DFT results

We ran DFT (PBEsol) on Hf2CN (R-3m) (uniaxial strain ∥ [0001]: -0.75%) and found that its volume per atom is 11.8 Å³/atom. When FeCsS2 (Immm) (under uniaxial strain of +1.5% in the [010] direction, other dimensions fixed) is calculated with r2SCAN meta-GGA, the magnetization M is 0.00 μ_B/atom. When SnPbGeSi (Pmm2) is calculated with DFT (PBEsol), the volume per atom is 29.1 Å³/atom. When cubic ZrOS is calculated with DFT (PBEsol), the CBM effective mass is 0.92 m0.